Computed values

PBEsol gives beta-tin nitride in P6<sub>3</sub>/m, no. 176 (-4.5% uniaxial deformation along [0001], cell otherwise fixed) (remark: doubtful) a strain energy E<sub>s</sub> of 29.66 meV per atom.